[DFT (r2SCAN)] polar orthorhombic Hf0.75Zr0.25O2 (space group 29) with cation-site Al at 6.25% and compensating O vacancies on 1.56% of the O sublattice, stress-free, one Hf23Zr7Al2O63 SQS, homogeneous ferroelectric reversal, oxygen shifting across the cation planes via the Pbcm phase (remark: not checked against measurements): polarization switching barrier = 161.4 meV per formula unit, ΔE(reversed − initial), same dopant site occupancy = 10.4 meV per formula unit, spontaneous polarization P_s (half the switched charge along c) = 74.0 μC cm⁻²
[DFT-PBEsol] cation-codoped polar orthorhombic HfO2 containing La (3.12% of cation sites) and P (3.12% of cation sites), zero stress, single Hf30LaPO64 SQS, homogeneous polarization switching via the tetragonal phase (remark: not checked against measurements; the tetragonal structure is distorted): polarization switching barrier = 34.0 meV per formula unit, ΔE(reversed − initial), same dopant site occupancy = -11.6 meV per formula unit, spontaneous polarization P_s (half the switched charge along c) = 46.8 μC cm⁻²
[DFT (r2SCAN)] polar orthorhombic (Pca21) Hf0.5Zr0.5O2 with Tb on 6.25% of the cation sites and compensating vacancies on 1.56% of the O sites, stress-free, one quasi-random Hf15Zr15Tb2O63 cell, uniform polarization reversal with the polar and spacer layers swapping roles (remark: not checked against measurements): polarization switching barrier = 47.9 meV per formula unit, ΔE(reversed − initial), same dopant site occupancy = 16.9 meV per formula unit, spontaneous polarization P_s (half the switched charge along c) = 46.4 μC cm⁻²
[DFT (r2SCAN)] polar orthorhombic (Pca21) Hf0.5Zr0.5O2, (011) film at +2% biaxial strain, one quasi-random Hf16Zr16O64 cell, lowest unconstrained path found for polarization reversal in 32 formula units (remark: not checked against measurements): polarization switching barrier = 25.6 meV per formula unit
[HSE06 on r2SCAN+rVV10 geometries] wurtzite-type AlN with lithium substituted on 16.7% and phosphorus on 16.7% of the cation sites, zero stress, single Al32Li8P8N48 SQS, homogeneous polarization switching via the nonpolar h-BN-like phase (remark: not checked against measurements): polarization switching barrier = 209.9 meV per formula unit
[r2SCAN+rVV10] Y-doped wurtzite AlN with Y on 8.33% of cation sites, (0001) thin film, in-plane biaxial strain -2%, one Al44Y4N48 quasirandom supercell, homogeneous ferroelectric switching along the path through the planar h-BN-like configuration (remark: not checked against measurements): polarization switching barrier = 567.6 meV per formula unit, ΔE(reversed − initial), same dopant site occupancy = 0.7 meV per formula unit
[DFT-PBEsol] wurtzite Zn0.67Mg0.33O doped with Sn (4.17% of cation sites), charge-compensated by cation vacancies (4.17% of cation sites), zero stress, single Zn28Mg16Sn2O48 SQS, homogeneous polarization switching via the nonpolar h-BN-like phase (remark: not checked against measurements): polarization switching barrier = 22.9 meV per formula unit, ΔE(reversed − initial), same dopant site occupancy = -3.6 meV per formula unit, spontaneous polarization P_s (half the switched charge along c) = 69.7 μC cm⁻²
[r2SCAN+rVV10] ZrO2, polar orthorhombic phase (Pca21), (101) film, ε_biax = +2%, homogeneous ferroelectric switching, oxygen-crossing path, Pbcm intermediate structure (remark: not checked against measurements): polarization switching barrier = 162.6 meV per formula unit, spontaneous polarization P_s (half the switched charge along c) = 70.2 μC cm⁻², spontaneous polarization P_s perpendicular to the film plane = 49.6 μC cm⁻²